| formula | case | method | total carbon spin population [electrons] | total silicon spin population [electrons] |
|---|---|---|---|---|
| 4H-SiC | antisite C on the Si sublattice adjacent to antisite C on the Si sublattice, 4H polytype, charge state +1, S = 1/2, both on quasi-cubic Si sites, approximately C1 symmetry | r2SCAN on HSE06 geometries | 0.94 | 0.06 |